## tetragonal S2 Sc1 Y1 (space group P4/mmm, No. 123)
r²SCAN results
V/N: 19.6 Å³ per atom

## tetragonal rubidium hydrosulfide (space group I4/m, No. 87), at the lattice parameters of CsHS
r²SCAN results
theoretical min. direct gap: 3.514 eV

## ZrHfGe2O8 (space group Immm), at 5 GPa
GGA-PBEsol results
V/N: 10.8 Å³ per atom

## K2ZrTaO6 (space group Fm-3m)
HSE results
electronic density of states near the Fermi level (within about 0.2 eV): 0.442 states/eV per atom
G_VRH: 98.76 GPa
E_VRH: 248.8 GPa
C11: 372.9 GPa
C12: 71.95 GPa
C44: 74.04 GPa